Calculated properties

Within DFT-r2SCAN, a two-dimensional crystal of Hf$_{2}$PtSnS$_{8}$ (hafnium platinum tin sulfide) is found to have a conduction band minimum below the vacuum level of 5.3 eV.

Co$_{2}$CS [Pmn2$_{1}$, #31] was studied in DFT (LDA), where its mean density of states in a window of roughly ±0.2 eV centred on E$_{F}$ equals 0.773 states/eV per atom.